DFT results

| compound | symmetry | case | measured | theory | remark | formation enthalpy [eV per atom] |
|---|---|---|---|---|---|---|
| BaNCSI | P21/m | - | - | optB88-vdW | - | -1.1 |
| WMo3S8 | Pm | - | - | DFT-LDA | doubtful: it includes the strain energy of another functional's geometry | -1.1 |
| SiGeO4 | P21 | - | - | SevenNet-0 (machine-learned potential) | - | -2.2 |
| BaSrHf2O6 | Fm-3m | - | - | GGA-PBEsol | - | -3.4 |
| W2MoSi3Ge3 | C2 | - | - | GGA-PBEsol | - | -0.2 |
| RuCo3Si8 | Cmmm | - | - | GGA-PBEsol | - | -0.5 |
| Hf3S5Se | Cm | - | - | PBE+D3(BJ) | - | -1.6 |
| MgInAlO4 | R3m | - | - | r²SCAN | - | -2.7 |
| Bi4Te5S | - | sheet | - | GGA-PBE | - | -0.2 |
| Mg6TeSe5 | P31m | - | - | r2SCAN+D3(BJ) | - | -1.4 |
| CoNiPtSi6 | Imm2 | - | - | r²SCAN | doubtful: it includes the strain energy of another functional's geometry | -0.4 |
| LaPtInSi2 | Pmm2 | - | - | rev-vdW-DF2 | - | -0.6 |
| MgAl2TiN4 | P-6m2 | - | - | PET-OMAD-S (machine-learned potential) | - | -1.2 |
| PbSi5Ge4C2 | Cm | - | - | r²SCAN | - | 0.3 |
| RuNiAl3 | I4mm | - | - | GGA-PBE | - | -0.6 |
| 2H-aluminum phosphide | - | - | AlP (F-43m): formation enthalpy -166.5 kJ/mol (single crystal, 298 K) | SevenNet-0 (machine-learned potential) | - | -0.7 |
| NbMoW2Se8 | Pmm2 | - | - | r2SCAN+D3(BJ) | - | -0.7 |
| HfZr2CN2 | I4mm | - | - | GGA-PBE | - | -1.5 |
| CaAgP | P-62m | - | - | r²SCAN | doubtful: it includes the strain energy of another functional's geometry | -0.9 |
| In2Ga2TeSe3 | Fmm2 | - | - | PET-OMAD-S (machine-learned potential) | - | -0.4 |
| La2AuZn | P4/mmm | - | - | PET-OMat-S (machine-learned potential) | - | -0.6 |
| HfNbTiGeO8 | P222 | - | - | rev-vdW-DF2 | doubtful: it includes the strain energy of another functional's geometry | -2.8 |
| Cu2Al3 | C2/m | - | - | PET-MAD-S 1.6 (machine-learned potential) | - | -0.1 |
| W3Ge2Si4 | Fmm2 | - | - | GGA-PBE | - | -0.2 |